Calculated properties

optB88-vdW gives Cd substituting for Mg in SrMg4Y3 [P4/mmm] (1 in 16) (remark: doubtful: it includes the strain energy of another functional's geometry) a substitution energy of -0.63 eV. TM gives Zr13Re2Te12 [No. 79] (intermediate pair) a density of states within about 0.4 eV of the Fermi energy of 0.580 states/eV per atom.